V on 4H-SiC(000-1) / r2SCAN meta-GGA / interfacial energy per unit area (γ$_{int}$) 1.03 J/m²
AlSb (001) contacted by TaCr$_{2}$ / r2SCAN meta-GGA / interfacial energy per unit area (γ$_{int}$) 1.22 J/m²